DFT results

| Formula | Space group | Theory | Average volume per atom [Å³ per atom] |
|---|---|---|---|
| Cu2Si3O7 | Cmc2_1 | r²SCAN+U+rVV10 | 14 |
| AcSBr | Pbca | r²SCAN+rVV10 | 32 |
| Ru3Ta4O14 | P4_2/mnm | r²SCAN | 11 |
| MgIn2Te4 (magnesium indium telluride) | Pmn2_1 | r²SCAN+rVV10 | 35 |
| MgWN2 | R-3m | r²SCAN+rVV10 | 10 |
| K2SeS4 | C2/m | HSE06+D3 | 26 |
| BaCuO2 (barium cuprate) | Cmcm | r²SCAN+U+rVV10 | 16 |
| Ca3ZnO4 | P6_3mc | r²SCAN | 14 |